Calculated properties

C₃CrN₃Ta₅ [Imm2] was studied in PET-OMat-S (machine-learned potential), where its isotropic shear modulus μ (Hill approximation) equals 153.1 GPa, its Hill-averaged Young's modulus equals 390.5 GPa, its Poisson's ratio ν_H in the Hill approximation equals 0.275, its polycrystalline longitudinal sound velocity equals 6.292 km/s, its v_t (polycrystal) equals 3.505 km/s and its Debye temperature from elastic wave velocities equals 515.0 K. Within PBE+U, AlCuLa₄O₈ [C2/m] ((010) biaxial strain, ε = +2.4%) (remark: doubtful) is found to have a harmonic mean of the directional hole effective masses of 1.878 m0. Within SevenNet-0 (machine-learned potential), HfVSe4 [Pc] is found to have a ΔH_f of -0.85 eV/atom. Within SevenNet-0 (machine-learned potential), BiMgPRu [R3m] is found to have an elastic constant C11 of 33.86 GPa, an elastic constant C12 of 51.15 GPa, an elastic constant C13 of 31.98 GPa, an elastic constant C33 of 88.12 GPa and an elastic constant C44 of -12.29 GPa. Au₄Cu₃PdSn₄ [C2/m] (at 1.5 GPa) was studied in r2SCAN meta-GGA, where its d_max from Au to its first coordination shell equals 2.944 Å and its ΔV/V equals -1.372 %. Within DFT (PBE), zinc-blende Si₀.₅Ge₀.₅ [F-43m] (+2.4% biaxial strain parallel to (110), zero out-of-plane strain) is found to have a wavenumber of the lowest-lying optical phonon at the Brillouin zone centre (negative if imaginary) of 376.6 cm⁻¹. Within PBEsol+D3(BJ), rhombohedral Sb [R-3m] (started as R-3m) is found to have a calculated band gap of 0.00 eV. When Sb (amorphous) is measured, the band gap is 0.1 eV. A sheet of molybdenum(IV) sulfide (MoS₂) (uniaxial ε = +0.75% along the shortest lattice translation) was studied in HSE06 hybrid DFT, where its ionization potential (IP) equals 6.31 eV. Within PBE+rVV10L, FeMo [Cmmm] is found to have a DOS within ~0.4 eV of E_F of 0.843 states/eV per atom and a maximum spin magnetic moment on a single atom of 2.075 μ_B. cubic perovskite PbSnO3 [Pm-3m] was studied in LAK, where its isotropic shear modulus μ (Hill approximation) equals 92.03 GPa, its Hill-averaged Young's modulus equals 233.3 GPa, its elastic constant C11 equals 291.9 GPa, its elastic constant C12 equals 105.3 GPa and its elastic constant C44 equals 91.20 GPa. BeBrCl [Ima2] (uniaxially strained by -1% along [001]) was studied in r²SCAN+D3(BJ), where its volume equals 24.1 Å^3/atom. Within PBE+D3(BJ), Mo₃ReS₈ [Pmm2] (uniaxially strained by +1% along [100]) is found to have a lattice parameter a of 3.164 Å, a b of 12.01 Å, a lattice parameter c of 5.438 Å, a D_calc of 5.872 g/cc, an avg. NN distance r_NN of 2.391 Å and a distance from molybdenum to the closest atom in its first coordination shell of 2.398 Å.